Calculated properties

| crystal | case | method | remark | site-projected s spin magnetisation (PAW sphere) [electrons] | l = 1 projected spin population in the atom's PAW augmentation sphere [electrons] | d spin density integrated over the atom's PAW sphere [electrons] |
|---|---|---|---|---|---|---|
| amorphous InGaZnO4 (cooled at 3 K/ps) | Zn atom (neighbours O at 1.87, 1.96 and 1.98 Å; nearest metal Ga at 2.78 Å; 1.92 Å from the defect) at an O vacancy (charge +1; the missing O was bonded to 2 In and 1 Zn; nearest metals Zn at 1.9 Å, In at 2.0 Å, In at 2.0 Å, Ga at 3.3 Å and Zn at 3.6 Å) | r2SCAN meta-GGA | a learned potential made the glass; this form is never the stable one in HSE06 | 0.016 | 0.021 | 0.012 |